Simulation summary

1. HfNb$_2$V$_3$N$_6$ (P312, trigonal): LDA computed band gap 0.00 eV
2. TiAl2 (Cmmm), -3% biaxial strain in the (100) plane, other dimensions held: EAM (force field) energy relative to the unstrained cell 29.81 meV/atom, mean in-plane stress, positive in tension -10.40 GPa
3. ordered Sn$_{0.75}$Si$_{0.25}$O$_2$ (Immm, orthorhombic): PET-OMat-S (machine-learned potential) (remark: without LO-TO splitting) highest zone-center phonon frequency 768 cm⁻¹
4. YCoAl2 (Cmcm): HSE06 computed band gap 0.00 eV